At the optB88-vdW//rev-vdW-DF2 level, the elementary step Mo(C6H6)(NH3)* → Mo(NH3)* + C6H6* on the Mo/N termination of β-Mo2N(001) (remark: this method puts whole depositions too far uphill; close to its periodic image, so may depend on the cell's size) shows a ΔE_rxn (species adsorbed separately) of -0.42 eV.
According to ωB97M-V//r²SCAN+rVV10, WCl6 precursor or reactant on an unpassivated α-Al2O3(0001) surface (coverage 0.73 per nm², reacted: split into WOCl5 (with O from the surface, on Al) and Cl (on Al), 1 W-Cl bond opened) (remark: not checked against measurements; other products may be lower) has an adsorption energy of the reacted state relative to the gas-phase molecule (negative if exothermic) of -3.56 eV.
According to HSE06 ΔSCF on r²SCAN+rVV10 geometries, an N atom (in C8H25N4Zr; bonded to H, 2 C and Zr; donating an H bond to O) of reacted Zr(NMe2)4 (turned into C8H25N4Zr (with H from the slab, on O)) on (0001) face of low quartz (α-SiO2), terminated by geminal silanols at 9.7 per nm² (coverage 0.70 per nm²) (remark: not checked against measurements; other products may be lower) has a N 1s CLS (reference: N coordinated to 2 C and 1 Zr in a free Zr(NMe2)4 molecule) of 2.41 eV.
According to r²SCAN+rVV10 on rescaled r²SCAN geometries, Cl bound to the Ti vacancy in TiSi2 (titanium disilicide) in Fddd, #70 (Cl next to 4 Ti and 6 Si, one Si atom moved from its own site to a site of Ti, including the vacancy's formation, Cl taken from HCl with release of H2, removed Ti referred to the pure element) (remark: not checked against measurements) has a dissolution energy neglecting zero-point vibrations of 5.78 eV and a zero-point-corrected dissolution energy (zero-point term from r²SCAN) of 5.77 eV.
According to r²SCAN ΔSCF, an O atom (neighbours Ga at 1.96 Å (which has 5 O), Ga at 2.02 Å (5 O), In at 2.14 Å (5 O), Ga at 2.24 Å (6 O)) in In-Ga-O in the amorphous phase (In:Ga at. ratio 1:2) (defect-free, quenched sample 1) (remark: not checked against measurements; a learned potential made the glass) has a XPS chemical shift ΔEb of the O 1s level relative to its mean in the defect-free film of 0.47 eV.
At the PBE0-D3(BJ) on r²SCAN+rVV10 geometries level, the reaction Si-O + H2O → Si-OH + H-O of one molecule with one Si-O bond in amorphous Si44O66 cell representing SiOₓ at x = 1.5 (lowest found in a search over such bonds) (remark: barely checked against measurements; the glass is a bond-switching model; probably about 0.2 eV too low, to judge by coupled cluster on molecules) shows a TS energy (relative to the isolated molecule and bare glass) of 0.53 eV.
At the RPBE//rev-vdW-DF2 level, the reaction SiH3OCH(CH2N(CH3)2)(CH3)* → dmap* + SiH3* on Ni(111) (dmap: 1-dimethylamino-2-propoxide) (remark: the path may rise further; it probably has a faster way to split; only an estimate, as no saddle converged; further bonds break past the saddle) shows a transition-state energy referenced to the vapor-phase reactant of 0.36 eV.
At the ωB97X-D3(BJ) level, the reactant complex of the gas-phase reaction HfCpCl3 + Si(OH)(OSiH3)3 → HfCp(OH)Cl2 + SiCl(OSiH3)3 (singlet; second reactant: a molecular model of a lone silanol; surface modeled: silica) shows a Si–Cl distance (bond formed in the reaction) of 3.30 Å and a silicon-chlorine bond order from Mayer analysis for the bond that the reaction forms of 0.07.
According to ωB97M-V//PBE0-D3(BJ), the gas-phase reaction TaCl4(NHEt) → TaCl4(NH2) + C2H4 (remark: not checked against measurements) has an enthalpy of activation, ΔH‡, at T = 298 K for one step of 273.4 kJ mol⁻¹, a GTS − G_reactants at 298 K and 1 bar, single step of 271 kJ mol⁻¹, a GTS − G_reactants at 500 K and 1 bar, single step of 268 kJ mol⁻¹ and a GTS − G_reactants at 700 K and 1 bar, single step of 265 kJ mol⁻¹.
At the HSE06 on r²SCAN geometries level, an O atom (bonded to 2 Ga and 2 Zn; 3.98 Å from the defect) at interstitial H (charge -1; as a hydroxyl; nearest metals Zn at 2.5 Å, In at 2.5 Å, Zn at 2.6 Å, Zn at 2.6 Å and In at 2.7 Å) in amorphous oxide with a metal composition of In:Ga:Zn = 1:1:4 (remark: such values missed their lab check; a learned potential made the glass; it may ionize in a larger cell; metals trap two of the electrons, and in HSE06 such forms are almost never as stable as charge +1; includes a lasting rearrangement of the glass) shows an oxygen-17 quadrupolar coupling C_Q of -2.85 MHz.
At the r²SCAN+rVV10 level, the etch step Cl2(g) → Cl (held as an anion, near the surface but with no covalent bond to it) + Cl (on 3 Mo) (Cl2 breaking its Cl-Cl bond) on monolayer MoS2, with one top S in 16 missing (1.40 nm² cell) (remark: not checked against measurements) shows a ΔE_rxn from isolated reactants to product of -2.43 eV.
At the HSE06+rVV10 on r²SCAN+rVV10 geometries level, Sn adatom on freestanding h-BN (monolayer) with a four-atom pore, made by removing one N and its three neighbours, with each of the 6 rim atoms capped by a single H (remark: not checked against measurements; assumes that the spin changes freely) shows a through-sheet diffusion barrier from where the atom lands of 1.81 eV.
According to rev-vdW-DF2//r²SCAN+rVV10, the removal of one surface atom as RuO4(g) on Ru(0001) slab, initially bare, with O surface coverage of 23.8 atoms per square nanometre (0.76 nm² cell) (remark: not checked against measurements; a rebuilt layer, which a real surface needn't reach; an upper bound; r2SCAN+rVV10's magnetism here may be an artefact) has an energy of removal at the most favourable site found, using surface ligands where any are needed of 1.84 eV.
At the PBEsol ΔSCF on r²SCAN+rVV10 geometries level, a Si atom (bonded to C and 3 Cl) of intact adsorbed SiMeCl3 on RuAl(110) (clean surface) (coverage 1.00 per nm²) (remark: its lab check passed, but had no case like this; at best metastable, as a reacted form is lower) shows a Si 2p3/2 BE (vs. EF, one-point calibration to experiment) of 102.72 eV.
According to r²SCAN+rVV10, Y_Mo defect in a free-standing 2H-MoSe2 monolayer (remark: such values missed their lab check) has a trap level Et − Ev (−/2−) of 1.56 eV, a trap depth Ec − Et (−/2−) of 0.01 eV and a CTL (-1/-2) w.r.t. vacuum of -4.02 eV.
At the rev-vdW-DF2 level, Al(CH3) on Rh(211) (1.07 nm² cell) shows a WF at 7.5 per nm² of 4.79 eV, an average Bader charge per adsorbate at a coverage of 7.5 nm⁻² of 1.22 e, a WF at 8.4 per nm² of 4.76 eV, an average Bader charge per adsorbate at a coverage of 8.4 nm⁻² of 1.22 e, a WF at 9.4 per nm² of 4.66 eV and an average Bader charge per adsorbate at a coverage of 9.4 nm⁻² of 1.22 e.
At the r²SCAN+rVV10 level, the etch step (*Si)2SiF2 + HF(g) → (*Si)SiF3 + *SiH (HF breaking the Si-Si back bond; once the site has reacted with 1 HF) on Si(100)-(2×1), with one H on each dimer atom (1.18 nm² cell) shows a r(Si-F) at the TS, bond formed of 1.85 Å, a r(Si-H) at the TS, bond formed of 1.81 Å, an interatomic F-H distance in the activated complex (bond cleaved by the reaction) of 1.15 Å, a Si···Si separation in the transition state, a bond that is broken of 2.72 Å and a lower bound for the TS imaginary mode (magnitude) of 820 1/cm.
According to HSE06 hybrid DFT, a vacancy on the Ge sublattice (VGe) in rutile germania in P42/mnm, #136 (charge -3, spin 1/2, about C1 symmetry, nucleus: O with 2 Ge at 1.91 to 1.92 Å, with the most spin) has an oxygen-17 hyperfine interaction tensor eigenvalue closest to zero of 80.1 MHz, an intermediate-magnitude principal value of the ¹⁷O hyperfine tensor of 84.2 MHz, an oxygen-17 hyperfine interaction tensor eigenvalue farthest from zero of -317 MHz and a core-polarisation term of the isotropic ¹⁷O HFCC of 113 MHz.
According to ωB97M-V/SMD//B3LYP-D4 with no outer waters, [CuF3]²⁻(aq) (distorted T-shaped, singlet) has a HOMO level of -7.525 eV, a LUMO eigenvalue (state may have diffuse character) of 0.988 eV, a solvation free energy (continuum model) of -940.1 kJ mol⁻¹ and a dipole moment μ about the centre of mass of 4.88 D.
According to HSE06-D3(BJ)//r²SCAN+rVV10, the reaction Hf(acac)* + F* + Sn(acac)2(g) → Hf(acac)2* + SnF(acac)(g) at the added Hf atom (originally bonded to 6 F) on (100) surface of HfF4 with one extra HfF4 unit (1.52 nm² cell) (remark: not checked against measurements) has a ΔE of ligand uptake of -0.80 eV.
At the r²SCAN+rVV10 on rev-vdW-DF2 geometries level, an ordered monolayer of the phosphonic acid C12H11O3P (R-PO(OH)2 → RPO3H* + ½ H2, R = biphenyl-4-yl) on bare Mo(110) (3.58 molecules per nm², 1 per cell) (remark: not checked against measurements) shows a reaction energy per molecule relative to the uncoated surface and gas-phase molecules (negative = favorable) of -3.55 eV and a work function of the bare surface of 4.76 eV.
At the LAK ΔSCF on r²SCAN geometries level, an O atom (neighbours In at 2.03 Å (which has 5 O), In at 2.07 Å (6 O), In at 2.09 Å (5 O)) in amorphous In-Ga-Zn oxide (In:Ga:Zn = 3:2:1) (defect-free, quenched sample 1) (remark: not checked against measurements; a learned potential made the glass) shows a XPS chemical shift ΔEb of the O 1s level relative to its mean in the defect-free film of -0.45 eV.
At the r2SCAN meta-GGA level, the 11 non-hydroxyl O atoms (those within 4 Å of the defect) at interstitial H (charge -1; as a hydroxyl; nearest metals Zn at 2.4 Å, Ga at 2.4 Å, Zn at 2.4 Å, Zn at 2.7 Å and Zn at 2.7 Å) in Ga-Zn-O in the amorphous phase (Ga:Zn at. ratio 1:2) (remark: not checked against measurements; a learned potential made the glass; metals trap two of the electrons, and in HSE06 such forms are almost never as stable as charge +1; without the cell's charged background, about 0.2 eV higher per unit of positive charge) shows a mean initial-state chemical shift in O 1s binding energy with respect to the same sites in the defect-free host of -0.05 eV.
According to r²SCAN+rVV10, the reaction SiCl2(g) + H* → SiHCl2* (insertion in a surface bond) at a surface Sn atom next to Ge on H-covered Ge(001)-2×1 (2.56 nm² cell) has a transition-state interatomic distance of the Si–Sn bond made in the reaction of 2.63 Å, a transition-state interatomic distance of the Si–H bond made in the reaction of 1.66 Å, a R(Sn-H) in the transition-state geometry, bond broken of 2.12 Å and a lower bound on the imaginary mode frequency at the first-order saddle point of 303 1/cm.
According to CCSD(T)//ωB97X-D3(BJ), the gas-phase dissociative electron attachment e⁻ + ReO2Br → ReOBr⁻ + O (remark: not checked against measurements; some of this molecule's thresholds have a large triples correction) has a thermodynamic threshold (T = 0 K) of 4.63 eV.
According to r²SCAN-D4//ωB97X-D3(BJ), the gas-phase dissociative ionization e⁻ + Te(OH)(OMe) → Te(OH) + OCH3⁺ (rearranged) + 2 e⁻ (remark: not checked against measurements) has a thermodynamic threshold (T = 0 K) of 9.62 eV.
According to RPBE on r²SCAN geometries, substitutional Au on the Ta site (AuTa) in Ta2N (ditantalum nitride) in P-31m, #162 (rich limits set by the pure elements or spontaneous vacancies, ignoring other compounds) (remark: not checked against measurements) has an E_sol(Au), Ta-rich, μ_Au = E_bulk(Au) of 3.20 eV and an E_sol(Au), N-rich, μ_Au = E_bulk(Au) of 2.03 eV.
According to PBEsol on rescaled r²SCAN geometries, N bound to the Si vacancy in Pd2Si (palladium silicide) in P-62m, #189 (the lowest of the inequivalent Si sites, N next to 1 Si and 3 Pd, host Si displaced off the lattice sites, including the vacancy's formation, N taken from NH3 with release of H2, removed Si referred to the pure element) (remark: not checked against measurements; the whole cell distorts, so it may depend much on the cell's size) has a dissolution energy neglecting zero-point vibrations of 5.49 eV and a zero-point-corrected dissolution energy (zero-point term from r²SCAN) of 5.05 eV.
At the DFT (PBEsol) level, the polar Pca2₁ phase of Hf0.5Zr0.5O2 with 6.25 cat.% Y and compensating vacancies on 1.56% of O sites ((111) film at +3% biaxial strain, one quasi-random Hf15Zr15Y2O63 cell) (remark: not checked against measurements) shows an a lattice parameter of 5.312 Å, a cell parameter b of 5.118 Å and a c of 5.128 Å.
At the ωB97M-V/SMD//B3LYP-D4 level, the aqueous oxidation of the Si-H bond of SiH(SiH3)2-H (a cluster model of silicon) by HO2⁻ (1 further explicit water, etchant at 1 mol/L, multistep oxidation) (remark: this method missed its lab check; with so few waters the separated reactants lie too high, so the etchant seems too reactive) shows an electronic energy of the entrance-channel complex relative to the separated-reactant asymptote of -27.0 kJ mol⁻¹, an electronic energy of the first transition state (Si-O bond formation) relative to the separated reactants of -29.2 kJ mol⁻¹, an adduct-intermediate electronic energy measured from the reactants at infinite separation of -43.4 kJ mol⁻¹ and an electronic energy of the product complex relative to the isolated reactants of -464.6 kJ mol⁻¹.
At the r²SCAN+rVV10 level, pyridine adsorbed on bare RuO2(110) (coverage 0.85 per nm², intact) (remark: the slab's magnetism is unchecked; the slab's magnetism is probably much exaggerated) shows a surface distortion energy of 0.14 eV, a deformation energy of the adsorbate of 0.03 eV, an interaction energy of the strained adsorbate and surface in the distortion/interaction analysis of -2.28 eV and a nonlocal dispersion contribution to the adsorption energy of -0.41 eV.
According to r²SCAN-D4//ωB97X-D3(BJ), gaseous ZrCl3(Me-amd) (name: trichloro(N,N'-dimethylacetamidinato)zirconium) (remark: not checked against measurements) has a vertical ionization energy of 8.38 eV, an adiabatic ionisation energy of 7.98 eV, a vertical electron affinity EA_v of 0.51 eV, an adiabatic electron affinity (AEA) of 0.81 eV and a vertical detachment energy of the anion of 1.07 eV.